Calculated properties

[r²SCAN] m-phase HfO2 (P21/c) containing aluminum at 6.25% and niobium at 6.25% of all cations, clamped to the polar phase's (001) plane at +2% biaxial strain, in its own lowest orientation, one quasi-random Hf28Al2Nb2O64 cell (remark: not checked against measurements): shortest edge of the pseudocubic cell = 5.086 Å, middle edge of the pseudocubic cell = 5.091 Å, longest edge of the pseudocubic cell = 5.362 Å
[scalar-relativistic r²SCAN] free pair of neutral neon and hafnium atoms, lowest electronic state found, head-on collision, by centre-of-mass energy (remark: not checked against measurements): distance of closest approach (at 1000 eV) = 0.507 Å, distance of closest approach (at 3000 eV) = 0.3475 Å
[ωB97M-V//r²SCAN+rVV10] a-Si3N4 with 4.3 NH2/nm² and 4.3 NH/nm², full inhibitor layer of 2,2,6,6-tetramethyl-3,5-heptanedione (enol) (bound by Hthd + NH2* → C11H19O2* + NH3), 1.16 nm² cell, 1.7 molecules per nm² (remark: r2SCAN+rVV10 missed its lab check on layers' densities and losses; one patch of a glass that a learned potential made; the slab has a lower form; this layer may not form): mean reaction energy per molecule = -0.73 eV, reaction energy of putting back the most weakly held molecule = -0.97 eV
[HSE06 on r²SCAN geometries] amorphous InGaZnO4, In atom (bonded to 6 O; 2.83 Å from the defect) at interstitial H (charge -1; as a hydroxyl; nearest metals Ga at 2.4 Å, Zn at 2.6 Å, In at 2.8 Å, Ga at 3.1 Å and Zn at 3.3 Å) (remark: such values missed their lab check, which had only other elements; a learned potential made the glass; metals trap two of the electrons, and in HSE06 such forms are almost never as stable as charge +1; includes a lasting rearrangement of the glass): quadrupole coupling C_Q of ¹¹⁵In = -309 MHz
[HSE06] interstitial H in a non-crystalline In-Ga-Zn mixed oxide (In:Ga:Zn = 4:1:1 by moles of metal), mean over sites (remark: a learned potential made the glass; not checked against measurements; in r2SCAN it would probably ionise first at some sites): lowest single-hop barrier (charge -1, H moves among the metals) = 0.88 eV
[CCSD(T)//ωB97X-D3(BJ)] the gas-phase dissociation BCl2(NHMe) → BCl(NHMe) + Cl (remark: not checked against measurements): bond dissociation energy at 0 K = 5.16 eV
[LDA] perovskite BaZrO3 with 6 Ca for Ba in 8 formula units, one quasi-random cell, stress-free, space group P42mc, pseudocubic axes a ≤ b ≤ c (remark: the same calculation in PBEsol on the r2SCAN+rVV10 structure missed its lab check): optical permittivity along a = 4.79, optical permittivity along b = 4.74, optical permittivity along c = 4.74
[LDA] P42/nmc-phase Hf0.5Zr0.5O2 with 6.25% Y cation substitution, charge-compensated by vacancies on 1.56% of O sites, plus uncompensated vacancies on another 3.12% of O sites, stress-free, one quasi-random Hf15Zr15Y2O61 cell (remark: the same calculation in r2SCAN+rVV10 missed its lab check): energy relative to the polar Pca21 phase = -10.7 meV per formula unit
[LAK on r²SCAN geometries] amorphous In-Ga-Zn-O (In:Ga:Zn = 2:1:1), O atom (bonded to 2 In and 1 Zn at 1.90 to 2.06 Å), defect-free, quenched sample 1 (remark: such values missed their lab check; a learned potential made the glass): quadrupole coupling C_Q of ¹⁷O = 4.38 MHz
[PBEsol] monolayer Ga2S3 in the α-In2Se3 structure, at -1% biaxial strain, in a form that is polar, but stacked as AbBaC, on the polar form's lattice (remark: not checked against measurements): energy relative to the polar form = 8.78 meV per 5-atom cell
[ωB97M-V//ωB97X-D3(BJ)] gas-phase dissociation TeH(OSiMe3)⁺ → TeH + OSiMe3⁺ (rearranged) (remark: not checked against measurements): dissociation energy at 0 K = 0.53 eV
[HSE06] Si, Ge_Si-Zn_Si complex, charge -1, spin 1/2, about Cs symmetry, nucleus: Si with 4 Si at 2.35 to 2.36 Å, 5.95 Å from the atom with the most spin, mean of 2 alike (remark: sensitive to the k-mesh; the isotropic part lacks core polarization): isotropic ²⁹Si hyperfine coupling a = -13.0 MHz, axial ²⁹Si hyperfine coupling b (A∥ = a + 2b) = -3.97 MHz
[RPBE//r²SCAN+rVV10] Ru(0001), with a quarter layer of O in hcp hollows (2×2), reaction Ru(EtCp)2 → Ru(EtCp)* + EtCp* (Ru(EtCp)2 = bis(ethylcyclopentadienyl)ruthenium), 1.01 nm² cell (remark: not checked against measurements): reaction energy (from the separated reactants to the adsorbed products, with the surface annealed) = 1.76 eV
[transition-state theory on r²SCAN-D4//ωB97M-V] gas-phase reaction InCl3 + HF → InFCl2 + HCl (remark: not checked against measurements; the saddle lies below the separated products; the barrier from the reactants' complex may be much higher): log10 of the rate per molecule in s⁻¹ under 100 Pa of the co-reactant (200 °C) = 2.0, log10 of the rate per molecule in s⁻¹ under 100 Pa of the co-reactant (300 °C) = 3.0, log10 of the rate per molecule in s⁻¹ under 100 Pa of the co-reactant (400 °C) = 3.6
[HSE06 on r²SCAN+rVV10 geometries] wurtzite Al0.75Sc0.25N with B on 8.33% of the cation sites, stress-free, one quasi-random Al32Sc12B4N48 cell (remark: this method missed its lab check): theoretical band gap (counting any defect levels) = 3.38 eV
[PBE0-D3(BJ)/SMD//B3LYP-D4 with no outer waters] aqueous-phase conversion of [Ge(OH)6]²⁻ to [Ge(C4H3O6)(OH)3]²⁻ with uptake of one C4H6O6 and release of 3 H2O, ligand, in any protonation state: L-tartrate (remark: not checked against measurements, and ωB97M-V/SMD's mean absolute error on binding constants is 8.1 log units): log10 of the equilibrium constant at 25 °C = 30.1